Computed values

Within rev-vdW-DF2, a two-dimensional (2D) nanosheet of tetragonal CuSnO2 (P4mm, tetragonal) (2-layer) (remark: doubtful) is found to have an energy of cleavage of 0.3 J/m^2.
A sheet of HfTiAs2Br2 (Pm) (2 layers) was studied in PBE+D3(BJ), where its energy of cleavage equals 0.5 J/m^2.
A two-dimensional (2D) nanosheet of 3R-MoSSe (2-layer) was studied in DFT (LDA), where its energy of cleavage equals 0.3 J/m^2.
Within rev-vdW-DF2, a two-dimensional (2D) nanosheet of α-GeS (2-layer) is found to have an energy of cleavage of 0.5 J/m^2.
A two-dimensional (2D) nanosheet of monoclinic Bi2Sb2Se3Te3 (C2/m, monoclinic) (2-layer) was studied in PBE+D3(BJ), where its energy of cleavage equals 0.4 J/m^2.
A two-dimensional (2D) nanosheet of alpha-GeSe (Pnma, orthorhombic) (number of layers: 1) was studied in rev-vdW-DF2 (remark: doubtful), where its energy of cleavage equals 0.5 J/m^2.
Within PET-OMAD-S+D3(BJ) (machine-learned potential), a sheet of Hf2TiSnS8 (P2/m) (2 layers) is found to have an energy of cleavage of 0.7 J/m^2.
A sheet of 2H-SnS2 (P-3m1) (4 layers) was studied in PBE+D3(BJ), where its energy of cleavage equals 0.3 J/m^2.
A two-dimensional (2D) nanosheet of 1T-HfS2 (P-3m1, trigonal) (2-layer) was studied in PBE+D3(BJ), where its energy of cleavage equals 0.4 J/m^2.
Within r2SCAN+D3(BJ), a two-dimensional (2D) nanosheet of monoclinic TaSn3Se8 (C2/m, monoclinic) (number of layers: 1) (remark: doubtful: the cells may differ in a second way, such as a distortion that only some of them made, so their differences needn't come from the stated change) is found to have an energy of cleavage of 0.3 J/m^2.
Within SevenNet-l3i5+D3(BJ) (machine-learned potential), a sheet of SnPtS4 (P2/m) (1 layer) is found to have an energy of cleavage of 0.5 J/m^2.
A two-dimensional (2D) nanosheet of 3R-MoS2 (R3m, rhombohedral) (3-layer) was studied in DFT (LDA), where its energy of cleavage equals 0.4 J/m^2.
Within PET-OMat-S+D3(BJ) (machine-learned potential), a two-dimensional (2D) nanosheet of rhombohedral Hf2N2ClBr (R3m, rhombohedral) (2-layer) is found to have an energy of cleavage of 0.3 J/m^2.
Within PET-OMat-S+D3(BJ) (machine-learned potential), a sheet of Zr2N2ClBr (R3m) (1 layer) is found to have an energy of cleavage of 0.3 J/m^2.
Within PBE+D3(BJ), a two-dimensional (2D) nanosheet of trigonal HfSTe (P3m1, trigonal) (2-layer) is found to have an energy of cleavage of 0.4 J/m^2.
A two-dimensional (2D) nanosheet of orthorhombic WMoTe4 (Pmn2_1, orthorhombic) (3-layer) was studied in PBE+D3(BJ), where its energy of cleavage equals 0.6 J/m^2.
A two-dimensional (2D) nanosheet of 4Hb-TaSe2 (P6_3/mmc, hexagonal) (number of layers: 1) was studied in rev-vdW-DF2 (remark: doubtful: differences from other cells or methods may come from unequal k-meshes, smearings or other settings), where its energy of cleavage equals 0.5 J/m^2.
Within vdW-DF-cx, a sheet of In4TeSeS2 (Cm) (2 layers) is found to have an energy of cleavage of 0.3 J/m^2.
A two-dimensional (2D) nanosheet of trigonal PtS2 (P-3m1, trigonal) (3-layer) was studied in PET-MAD-S 1.6+D3(BJ) (machine-learned potential), where its energy of cleavage equals 0.5 J/m^2.
A sheet of BeCl2 (P-3m1) (2 layers) was studied in PBEsol+D3(BJ), where its energy of cleavage equals 0.3 J/m^2.
Within DFT (LDA), a two-dimensional (2D) nanosheet of orthorhombic TlI (2-layer) is found to have an energy of cleavage of 0.4 J/m^2.
Within PBE+D3(BJ), a two-dimensional (2D) nanosheet of monoclinic NbWS4 (Cm, monoclinic) (number of layers: 1) is found to have an energy of cleavage of 0.6 J/m^2.
Within PBE+D3(BJ), a two-dimensional (2D) nanosheet of monoclinic Cd2ZnCl6 (C2/m, monoclinic) (2-layer) is found to have an energy of cleavage of 0.2 J/m^2.
A sheet of Ge2SbBiS5 (P3m1) (2 layers) was studied in rev-vdW-DF2, where its energy of cleavage equals 0.3 J/m^2.